According to r2SCAN+rVV10, the reaction BCl3 → BCl2* + Cl* on dimerized Si(100)-(2×1) surface saturated with one H atom per dimer atom (slab cell with a surface area of 1.18 nm²) has a B-Si distance at the transition state (a bond that the reaction forms) of 2.94 Å, a Cl-Si distance at the transition state (a bond that the reaction forms) of 2.18 Å, a Si-Si distance at the transition state (a bond that the reaction breaks) of 2.79 Å and a lower bound on the transition state's imaginary frequency of 171 cm-1.
At the PBEsol ΔSCF on r2SCAN+rVV10 geometries level, an O atom (bonded to C; one of 5 alike) of intact adsorbed Mo(CO)6 on bare a-InGaZnO₄ (surface coverage 0.86 nm⁻²) (remark: its lab check passed, but had no case like this; one small patch, and a learned potential made the glass) shows a core-level O 1s binding energy (from the vacuum level of the adsorbate-free surface, calibrated to one measured line) of 539.55 eV and a core-level O 1s binding-energy shift (relative to the substrate's own line) of 3.47 eV.
At the rev-vdW-DF2 level, the reaction MoO2I2(g) + CH3OH(g) → Mo(s) + HCHO(g) + O2(g) + 2 HI(g) (remark: this method missed its lab check, putting depositions too far uphill) shows an electronic reaction energy of 6.59 eV, a reaction free energy with each gas at 1 bar (200 °C) of 5.02 eV, a reaction free energy with each gas at 1 bar (300 °C) of 4.76 eV and a reaction free energy with each gas at 1 bar (400 °C) of 4.51 eV.
According to ωB97X-D3(BJ), gaseous Ga(tBu)⁺ (doublet, cation of: (tert-butyl)gallium) has a Hirshfeld charge on the Ga atom of 0.63 e, a Hirshfeld charge on the tert-butyl ligand of 0.37 e, a Hirshfeld spin population on the Ga atom of 0.32 and a Hirshfeld spin population on the tert-butyl ligand of 0.69.
According to rev-vdW-DF2, Ru(EtCp)2 adsorbed on TiN(111), with a full layer of O in the places of the next N (adsorbed as the whole molecule, 0.68 per square nanometre) (remark: not checked against measurements; an idealized termination; a bond of the surface opens) has an adsorption energy (negative if bound) of -0.99 eV.
According to HSE06 (partly with r2SCAN force constants) + T-matrix and Boltzmann transport, a substitutional C impurity at the Zr site (C_{Zr}) in m-ZrO₂ (neutral, off-site C, vacancy–interstitial-like, defect concentration 1×10²⁰ cm⁻³) (remark: the same calculation in r2SCAN missed its lab check; the host's anharmonic force constants fit less well than usual) has a mean phonon-defect scattering rate from the force-constant change alone (1.5 THz) of 9.4 ns⁻¹, a mean phonon-defect scattering rate from the force-constant change alone (2 THz) of 38 ns⁻¹, a mean phonon-defect scattering rate from the force-constant change alone (3 THz) of 190 ns⁻¹, a mean phonon-defect scattering rate from the force-constant change alone (4 THz) of 170 ns⁻¹, a mean phonon-defect scattering rate from the force-constant change alone (6 THz) of 190 ns⁻¹ and a mean phonon-defect scattering rate from the force-constant change alone (8 THz) of 220 ns⁻¹.
At the LAK level, D0a TiCu₃ (after r2SCAN structural relaxation, unit cell with a < c < b) shows a ballistic conductance per area (across the (001) plane) of 0.461 ×10¹⁵ S/m², a ballistic conductance per area (across the (100) plane) of 0.527 ×10¹⁵ S/m², a ballistic conductance per area (across the (010) plane) of 0.809 ×10¹⁵ S/m², a ballistic conductance per area (across the (110) plane) of 0.630 ×10¹⁵ S/m², a ballistic conductance per area (across the (101) plane) of 0.520 ×10¹⁵ S/m² and a ballistic conductance per area (across the (011) plane) of 0.641 ×10¹⁵ S/m².
According to r2SCAN meta-GGA, interstitial K (Kᵢ) in cubic diamond (C) (remark: the spin is unsure; a lower state may be missing) has a unpaired electrons (charge +1) of 2, a unpaired electrons (charge 0) of 1, a local moment on the K atom (charge +1, in its PAW sphere) of 0.51 μB and a local moment on the K atom (charge 0, in its PAW sphere) of 0.28 μB.
At the ωB97M-V//ωB97X-D3(BJ) level, gaseous HfCp (name: (cyclopentadienyl)hafnium) (remark: spin-contaminated) shows a Hf 5d share of the orbital emptied by vertical ionization of 70 %, a Hf 6s share of the orbital emptied by vertical ionization of 14 %, a C 2p share of the orbital emptied by vertical ionization of 8 %, a share of the orbital emptied by vertical ionization that lies outside the free atoms' occupied shells of 7 % and a root-mean-square radius of the orbital emptied by vertical ionization of 1.6 Å.
At the DFT (PBEsol) level, the band of the symmetric Si-Cl stretch of Cl bonded to Si (mixed with the Si-Si stretch of SiH bonded to two Cl and Si; one mode per cell) at the reacting site after the step SiH2Cl2(g) → SiHCl2* + H* (at the two atoms of one dimer (bare Si and bare Si)) on clean Si0.25Ge0.75(001)-2×1 (A_cell = 2.5 nm²) (remark: not checked against measurements; the product may have lower forms) shows an infrared intensity (per cell, field normal to the surface) of 23 km/mol.
According to RPBE, interstitial N at the metastable form of the coincidence interface of Al-terminated θ-CuAl2(001) with Ta-terminated WC-type TaN(0001) (areal solute density 1/1.08 nm⁻², commensurate 3:15 surface cells, θ = 15°, ε(TaN) = 0.1%, -3.7%) (remark: the same calculation in r2SCAN missed its lab check; an idealized interface, with no sites tried inside the TaN; the clean interface may be only metastable; the conductor would break within itself first; the fracture surfaces are metastable) has a Rice-Wang change in the work of separation per solute atom (negative if embrittling) (solute on the CuAl2 fracture surface) of 0.34 eV.
According to r2SCAN+rVV10, an N atom (in C8H24N4Ta; bonded to 2 C and Ta, and to Si of the surface) of reacted Ta(NMe2)5 (split into C8H24N4Ta (on Co and Si) and C2H6N (on Si)) on adsorbate-free CoSi₂(111) cut to expose an intact Si-Co-Si sandwich layer (surface coverage 0.91 nm⁻²) (remark: other products may be lower) has a shortest bond length N-C of 1.47 Å, a longest bond length N-C of 1.48 Å, a bond length N-Ta of 2.45 Å, a bond length N-Si (to the surface) of 1.88 Å and a height above the adsorbate-free surface's top heavy atom of 2.1 Å.